Formula & Space group & System & Method & Remark & Surface energy γ [J m-2] \\
\hline
CuBe3 & P-4m2 & (111) surface & r²SCAN & - & 2.47 \\
LaInSe & P4/nmm, no. 129 & (110) surface & r2SCAN+rVV10 & - & 0.76 \\
PbAu2O4 & I41/a & (301) surface & r²SCAN & may be polar & 1.07 \\
Y5Ni2 & C2/c & (312) surface, no spin & r²SCAN & - & 1.14 \\
AgAu$_{3}$Sc$_{4}$O$_{8}$ & R$\bar{3}$m, no. 166 & (20$\bar{2}$5) surface & GGA-PBEsol & - & 1.06 \\
Mg$_{2}$In$_{2}$O$_{5}$ & Pbam, no. 55 & (120) surface & r²SCAN & may be polar & 2.00 \\
TiF4 & P1 & (121) surface & r2SCAN+U+rVV10 & may be polar & 0.32 \\
V$_{2}$Si$_{4}$O$_{13}$ & P1, no. 1 & (100) surface & r²SCAN & may be polar & 1.20 \\
Al$_{2}$SiO$_{5}$ & C2/c, no. 15 & (31$\bar{4}$) surface & r²SCAN & - & 1.56 \\
Sr2CoTaO6 & P-62c & (11-24) facet, spin-restricted & r²SCAN & may be polar & 1.72 \\
Hf$_{2}$TiO$_{6}$ & P2$_{1}$/c, no. 14 & (102) surface & r²SCAN & - & 1.34 \\
WMoSe$_{2}$S$_{2}$ & P$\bar{6}$m2, no. 187 & (11$\bar{2}$8) surface & r2SCAN+rVV10 & - & 1.20 \\
Ti4AgGa7Al4 & Immm & (121) surface & r²SCAN & - & 1.32 \\
CrAl2C2 & C2 & (310) surface & r²SCAN & - & 1.71 \\
SrLaMgTaO$_{6}$ & P2$_{1}$, no. 4 & (100) surface & r²SCAN & - & 1.38 \\
rock-salt LaO & Fm$\bar{3}$m, no. 225 & (211) surface & r²SCAN & - & 1.14 \\